First-principles data

bare RuAl(110) surface, surface Ru atom (bonded to 6 Al and 4 Ru, and to 2 C of the adsorbate; 0.2 Å above the adsorbate-free surface's top heavy atom) beside intact adsorbed C2H4, adsorbed at an areal density of 1.00/nm²
functional: PBEsol ΔSCF on r2SCAN+rVV10 geometries
remark: its lab check passed, but had no case like this; its calibration, in a metal, may not carry over
E$_B$(Ru 3d5/2) (E$_F$ = 0, calibrated to one experimental line): 279.02 eV

Ru(0001), with a quarter layer of O in hcp hollows (2×2), surface Ru atom (bonded to 9 Ru, and to 2 C of the adsorbate; 1.2 Å below the adsorbate-free surface's top heavy atom) beside the adsorbed product of the step RuCp2 → C10H9Ru* + H* (RuCp2 dissociates at a C-H bond of a ring), coverage 0.99 per nm²
functional: RPBE ΔSCF on r2SCAN+rVV10 geometries
remark: its lab check passed, but had no case like this; the product may have lower forms
E$_B$(Ru 3d5/2) (E$_F$ = 0, calibrated to one experimental line): 279.60 eV
E$_B$(Ru 3d5/2) − E$_B$(substrate Ru 3d5/2): -0.39 eV